trigonal Mg₂Pd₃Sb in P-3m1
functional: PET-MAD-S 1.6 (machine-learned potential)
remark: without LO-TO splitting
ω_max(Γ): 251 cm-1

YSc2Al3N6 in P-3m1
functional: DFT (r2SCAN)
remark: without LO-TO splitting
ω_max(Γ): 746 cm-1

tetragonal Cu₂HgSnS₄ in I-42m
functional: PET-OMat-S (machine-learned potential)
formation energy: -0.30 eV per atom

rhombohedral La₃MoO₆ in R-3
functional: DFT-PBEsol
remark: not the ground state
ω_max(Γ) of the simulation cell: 538.3 cm-1

Al2At3 in I41/amd, on the lattice of Tl2At3
functional: DFT (LDA)
remark: doubtful: the k-mesh, or the interpolation on it, may be too coarse
DOS within ~0.2 eV of E_F: 0.262 states/eV per atom

monoclinic lanthanum hafnate in C2/m
functional: r2SCAN+D3(BJ)-ATM
theoretical smallest valence-to-conduction band gap at the same k-point: 4.751 eV

triclinic HgIn₂SeTe₃ in P1
functional: PET-OMat-S (machine-learned potential)
K_0: 21 GPa

Rb4H2O2BrCl in Pm
functional: PBEsol+D3(BJ)
remark: doubtful
orientationally averaged effective hole mass (harmonic average): 3.233 m_0